Simulation summary

DFT-HSE06 predicts that interstitial Ar in monoclinic ZrO2 (P21/c) (remark: this charge state isn't settled) has a nearest-neighbour Ar–Zr distance, charge state +4 of 2.56 Å.